Calculated properties

crystal, space group, system, functional, remark, result, experimental value
HfSiO4, Cmmm, "P substituting for O (next to 1 Si), 25% P", PBEsol, -, lattice parameter along the a axis 7.783 Å; length of lattice vector b 6.490 Å; c-axis length 2.830 Å; d_avg (doped site to nearest atom) 2.341 Å; lattice volume change on a per-atom basis 17.38 %, -
trigonal AsCd2Cl(11-20) surface, P3m1, slab thickness = 6.6 Å, PBEsol, -, electron affinity χ 4.33 eV, -
triclinic Ge2Sb2Te5 (GST), P-1, "(100)-oriented surface, slab thickness = 10.2 Å", PBEsol, -, mean nearest-neighbor separation 2.791 Å; film thickness measured between the outermost atomic centers 8.941 Å; separation of the closest pair of atoms 2.744 Å, -
HfTi2GeO8, Cmm2, "neutral Ti vacancy (site 2 of 2), 24-atom cell", PBEsol, "doubtful: the moment doesn't fit the electron count, so bands are partly filled on this k-mesh", calculated widest band gap in the vicinity of the Fermi level 1.711 eV; calculated HOMO-LUMO gap 0.000 eV, -
rhombohedral Ta3Zr2, R-3m, "neutral Vac_{Zr} center, 35-atom supercell", PBE, -, density of electronic states g(E) within roughly 0.4 eV on either side of the Fermi level 1.229 states/eV per atom, -
monoclinic C3HfNb2(100) surface, C2/m, slab thickness = 9.6 Å, PBE, doubtful, density of electronic states g(E) within roughly 0.2 eV on either side of the Fermi level 0.414 states/eV per atom, -
hexagonal AgAu2Pd(11-20) surface, P-6m2, slab thickness = 5.8 Å, r²SCAN, doubtful: it includes the strain energy of another functional's geometry, surface energy per unit area 1.19 J/m2, -
WC-type molybdenum monocarbide(11-20) surface, -, slab thickness = 7.2 Å, PBEsol, -, E_vac − EF 4.31 eV, MoC (phase not stated): work function = 3.8 eV